O-precovered Rh(211) (16.9 O per nm²) with adsorbed CCHCHC, A = 1.07 nm²
functional: rev-vdW-DF2
remark: the surface itself rearranges; the layer rearranges into a higher form than its reference, and a lower one may exist; an adsorbed state may be short-lived; the layer has a lower arrangement that the search missed; may include a further rebuilding of the surface; the layer is metastable
net charge of the adsorbed species by Bader analysis: -0.41 e
adsorption-induced work function change: -0.22 eV
highest harmonic vibrational frequency of the adsorbate: 3070 1/cm

m-HfO2, scandium-tungsten pair (Sc_Hf–W_Hf), ground-state structure at each charge state q
functional: HSE06
remark: the supercell may bias an open shell's anisotropy; not checked against measurements
slope of defect formation energy vs. (001) biaxial tensile strain, charge state -1, Fermi level at VBM: 7 meV/%
slope of defect formation energy vs. tensile strain, uniaxial stress along [100], charge -1, Fermi level at the valence band edge: -31 meV/%

quartz (O2Si) in P3_221, hafnium-hafnium pair (Hf_Si–Hf_Si), charge +1, spin 1/2, about C1 symmetry, nucleus: Hf with 6 O at 1.90 to 2.84 Å, part of the defect, 2.14 Å from the atom with the most spin
functional: HSE06
spin-up minus spin-down electron count in the atom's Voronoi cell: -0.020 electrons
spin-up minus spin-down s occupation in the atom's PAW sphere: -0.001 electrons
PAW-sphere p spin population of the atom: -0.001 electrons
d contribution to the site's PAW-sphere spin magnetisation: -0.021 electrons

amorphous multicomponent oxide with In, Ga and Zn cations in a mole ratio of 3:1:2, Zn atom (neighbours O at 2.02, 2.05, 2.06 and 2.06 Å; H at 1.74 Å; nearest metal In at 2.99 Å; 1.74 Å from the defect) at interstitial H (charge -1; as H on metal; nearest metals Zn at 1.7 Å, In at 1.8 Å, In at 2.8 Å, In at 2.8 Å and Ga at 3.4 Å)
functional: LAK ΔSCF on r2SCAN geometries
remark: not checked against measurements; a learned potential made the glass; usually not the lowest form at this charge; without the cell's charged background, about 0.2 eV higher per unit of positive charge
Zn 2p binding energy relative to the average for zinc in the defect-free film: 0.08 eV